Simulation summary

We ran r2SCAN meta-GGA on CaPaP₂ in R-3m and found that its mass density is 5.82 g/cm3, its decomposition energy ΔEd (compound minus competing phases) is 32 meV per atom, its atomization energy per atom is 5.25 eV atom⁻¹ and its electronic density of states at the Fermi level N(EF) is 0.62 per eV per atom.